DFT results

Q: What does DFT (PBEsol) give for Pt2PTe3 in P-3m1?
A: The DOS within ~0.4 eV of EF is 0.323 states/eV per atom.

Q: What does BEEF-vdW give for a (110)-oriented surface of Fe4NiAl5 in P4/mmm (6.1 Å film) (remark: doubtful: it includes the strain energy of another functional's geometry)?
A: The E_surf is 2.08 J/m².

Task: estimate the DFT-LDA result for a (100)-oriented surface of BaIn2Te4 in I422 (4.2 Å film).
Answer: calculated energy gap 1.59 eV

Task: estimate the DFT (r2SCAN) result for In substituting for V in HfV2O7 in Pa-3 (1 in 8).
Answer: total spin moment per cell 2 μ_B and largest atomic spin magnetic moment 0.522 μ_B